compound & method & remark & result \\
\hline
amorphous SiO2/HfO2 with an oxide layer of 75% La and 25% Cs & r²SCAN & a learned potential made the glass & threshold shift -0.887 V; added thickness 3.19 Å; energy per cation from its crystalline oxide -0.824 eV \\
F-43m AlAs(110) on Fm-3m Tl2PtCl6(110) & r2SCAN+rVV10 with HSE06 band edges & - & valence offset (film less substrate) 1.46 eV; conduction offset (film less substrate) 0.884 eV \\
YIn$_{0.75}$Al$_{0.25}$O$_3$/SrZrO$_3$ interface on KTa$_{0.75}$Nb$_{0.25}$O$_3$(001) & a dielectric-dependent hybrid+SOC & this method failed a lab check: barrier for electrons & electron barrier from the first layer into the second 0.158 eV \\
TiS$_2$(0001) covered by Te(10-10) & r2SCAN+rVV10 with HSE06 band edges & - & valence offset (film less substrate) 0.493 eV; conduction offset (film less substrate) 0.290 eV \\
I4/mcm AgAuF4(100) on Fd-3m Ge(100), fit 2 & r2SCAN+rVV10 & - & work of separation 2.01 J/m²; shortest distance across 1.77 Å; interface dipole 1.64 eV \\
Ba$_2$ZnAs$_2$(110) covered by Ar(111) & r2SCAN+rVV10 with HSE06 band edges & - & valence offset (film less substrate) -8.67 eV; conduction offset (film less substrate) 0.623 eV \\
film of Ru(0001) on HfO$_2$(210) (polar orthorhombic hafnia structure) & r2SCAN+rVV10 & - & spacing 1.78 Å \\
MoO$_3$(100) covered by Ta$_2$O$_5$(110) & r2SCAN+rVV10 with HSE06 band edges & - & valence offset (film less substrate) 2.30 eV; conduction offset (film less substrate) 3.78 eV \\